Calculated properties

Calculations on CoPtNi2Si4 (space group Pm) with DFT-PBEsol yield a density of states within about 0.4 eV of the Fermi level of 0.288 states/eV per atom, a shear modulus (Hill average) of 94.08 GPa, a Young's modulus (Hill average) of 243.1 GPa and a Poisson's ratio (Hill average) of 0.292.
Calculations on Co3NiGeSi3 (space group R3) with vdW-DF-cx yield a density of states within about 0.4 eV of the Fermi level of 0.352 states/eV per atom.